Calculated properties

PET-MAD-S 1.6 (machine-learned potential) gives Ti₄GeC₂P (space group P6̄m2) (+0.5% [112̄0] uniaxial strain) a total energy per atom referenced to zero strain of 0.199 meV atom⁻¹ and a longitudinal stress in uniaxial tension (+) or compression (−) of 1.058 GPa.
PET-OMat-S (machine-learned potential) predicts that Ir₄Fe (space group C2/m) (ε_biax = -3% in the (001) plane, all other strains zero) has a total energy per atom referenced to zero strain of 69.88 meV atom⁻¹ and an average in-plane normal stress (+ tensile, − compressive) of -28.66 GPa.
PBEsol+D3(BJ) predicts that C₄F₆ (space group R3̄m) (+1% isotropic strain within the (0001) plane) has a total energy per atom referenced to zero strain of 0.392 meV atom⁻¹ and an average in-plane normal stress (+ tensile, − compressive) of 0.499 GPa.
SevenNet-0 (machine-learned potential) gives Ag₂Pd₅Te (space group I4mm) (+1.2% [001] uniaxial strain) a total energy per atom referenced to zero strain of 0.432 meV atom⁻¹ and a longitudinal stress in uniaxial tension (+) or compression (−) of 0.674 GPa.